First-principles data

diamond cubic Si (Fd-3m, no. 227), oxygen–selenium complex (O_i–Se_Si), defect charge +2, Cs point symmetry
functional: PBEsol at r2SCAN's lattice
mean distance from O to 2 Si neighbours (for the defect's O, 64-site cell, one k-point): 1.629 Å